First-principles data

rev-vdW-DF2 gives adsorbed Mo(CH2CHCH2)(CO) on Mo(111) (remark: this method missed its lab check) a formation energy referenced to solid Mo and gas-phase CH4, H2O and H2 of 2.36 eV.
HSE predicts that N on O's site in amorphous InGaZnO4 of low density (5.53 g/cm³) (at an O site originally bonded to Ga at 1.90 Å, In at 2.25 Å, In at 2.25 Å, In at 2.32 Å, Fermi level at the conduction band minimum, against ½N2 and ½O2) (remark: a learned potential made the glass; not checked against measurements, and a related check on crystals missed; one site in one model) has a formation energy of the defect in the +1 charge state of 5.50 eV and a formation energy of the defect in the -1 charge state of 3.96 eV.
r2SCAN+rVV10//rev-vdW-DF2 gives adsorbed Ru(CH2CHCHCH) on Ru(0001) (remark: the same calculation in rev-vdW-DF2 missed its lab check) a formation energy relative to Ru(s), CH4(g) and H2(g) of 4.42 eV.
RPBE//rev-vdW-DF2 gives adsorbed C2H5 on Ir(111) (remark: the same calculation in rev-vdW-DF2 missed its lab check) a formation energy ΔEf with respect to gaseous CH4 and H2 of 1.58 eV.
r2SCAN+rVV10//rev-vdW-DF2 gives cyclo-CCH(O)CH2CH2CCHCHCH adsorbed on Rh(211) (remark: the same calculation in rev-vdW-DF2 missed its lab check; the slab's lower magnetic state isn't used) a formation energy relative to H2O(g), CH4(g) and H2(g) of 7.53 eV.
optB88-vdW//rev-vdW-DF2 gives Ir(CH2CHCH2)(CH2CHCH) on the mixed aluminum/iridium-terminated IrAl (110) surface (remark: the same calculation in rev-vdW-DF2 missed its lab check) a formation energy relative to Ir(s), CH4(g) and H2(g) of 4.99 eV.